First-principles data

| crystal | space group | system | theory | remark | ²⁹Si Fermi contact term [MHz] | axial spin-dipolar term b of the ²⁹Si A-tensor (A∥ = a_iso + 2b) [MHz] |
|---|---|---|---|---|---|---|
| diamond cubic Si | - | substitutional gold impurity (AuSi), charge +1, spin 1, about Cs symmetry, nucleus: Si with 4 Si at 2.34 to 2.36 Å, 3.88 Å from the atom with the most spin, mean of 2 alike | r²SCAN on HSE06 geometries | the ground state is unsure; the isotropic part lacks core polarization | -7.17 | -2.00 |
| 4H-SiC | P63mc | Cl on C's site next to interstitial H, 4H polytype, charge +1, spin 1/2, on the quasi-cubic site of C, about C1 symmetry, nucleus: Si with 4 C at 1.89 to 1.90 Å and 1 Si at 2.61 Å, 2.61 Å from the atom with the most spin | r²SCAN on HSE06 geometries | the isotropic part lacks core polarization | -24.2 | -2.18 |